Calculated properties

formula	system	functional	remark	harmonic normal-mode frequency [cm-1]
(101)-oriented alpha-cristobalite SiO2 with 4.9 Q3 Si-OH surface sites per nm²	band of the O-H stretch of hydrogen-bonded OH bonded to Si (the lower in wavenumber of 2 such; one mode per cell) at the reacting site after the step O-MoCl4* + H2O → O-MoCl3(OH)* + HCl (earlier: MoCl5 binds at O-H and loses Cl as HCl), 1.6 nm² cell	DFT-PBEsol	such values missed their lab check in r2SCAN+rVV10; the product may have lower forms	3304